DFT results

Task: estimate the r2SCAN meta-GGA result for Ti5Fe4Ni (space group P4/mmm).
Answer: bulk elastic modulus 199 GPa

Task: estimate the r2SCAN meta-GGA result for In6Al3GaP10 (space group Pm) (-1.5% biaxial strain in the (100) plane).
Answer: reciprocal of the direction-averaged inverse hole effective mass 0.268 m_e, strain-induced change in total energy 5.479 meV/atom and ⟨σ∥⟩ (tension positive) -2.498 GPa